DFT results

Task: estimate the SG4 result for a (101) slab of Pd4Ag3 (I4/mmm, No. 139) (8.3 Å thick film) (remark: doubtful: it includes the strain energy of another functional's geometry).
Answer: surface formation energy 1.6 J m-2

Q: What does PET-OMat-S (machine-learned potential) give for IrNi4Zn5 (P4/mmm)?
A: The mean atomic volume is 12 Å³/atom.

Task: estimate the DFT (r2SCAN) result for Ca2YAg (P4mm).
Answer: formation energy -0.1 eV per atom

Task: estimate the hybrid DFT (HSE06) result for Sr2Te5Se (Cmm2, No. 35).
Answer: average Se nearest-neighbor distance 2.587 angstrom

Task: estimate the PET-OMat-S+D3(BJ) (machine-learned potential) result for BaVF6 (R-3, No. 148).
Answer: mean atomic volume 14 Å³/atom

Q: What does DFT (r2SCAN) give for the (001) surface of FeNi2 (I41/amd) (10.5 Å film)?
A: The theoretical energy gap is 0.0 eV.

Q: What does DFT (r2SCAN) give for the point defect S_Se in LaPd4Se2 (P4_2/mnm, No. 136) (substitution level 1/8)?
A: The ΔE_sub is -0.1 eV.

Task: estimate the HISS result for the neutral point defect O_i in Y2In5Sn (Pbam, No. 55) (32-atom supercell).
Answer: average DOS within approximately ±0.4 eV of the Fermi level 0.359 states/eV per atom